Computed values

formula & symmetry & case & functional & result \\
\hline
GaAlZnV & No. 119 & 3/3 superlattice & vdW-DF & density of states within about 0.4 eV of the Fermi energy 0.582 states/eV per atom \\
GaPdZr & No. 194 & - & LDA (VWN) & density of states within about 0.4 eV of the Fermi energy 0.570 states/eV per atom \\
In2Cd2AuRh & No. 99 & 1/1 superlattice & HSE06 hybrid DFT & density of states within about 0.4 eV of the Fermi energy 0.424 states/eV per atom \\
Cu2RhCoTi2 & No. 38 & 1/1 superlattice & vdW-DF2 & density of states within about 0.4 eV of the Fermi energy 0.572 states/eV per atom \\
TiHfI5Br & No. 38 & 2/2 superlattice & r2SCAN+D3(BJ) & density of states within about 0.4 eV of the Fermi energy 0.319 states/eV per atom \\
Zn2IrRuMg2 & No. 38 & 1/1 superlattice & DFT-LDA & density of states within about 0.4 eV of the Fermi energy 0.594 states/eV per atom; spin polarization near EF -4.08 %; maximum local spin moment 0.227 μB \\
HfTi3 & No. 194 & - & GGA-PBEsol & density of states within about 0.4 eV of the Fermi energy 1.244 states/eV per atom \\
Nb2Ti & No. 63 & - & r2SCAN+SOC & density of states within about 0.4 eV of the Fermi energy 1.411 states/eV per atom \\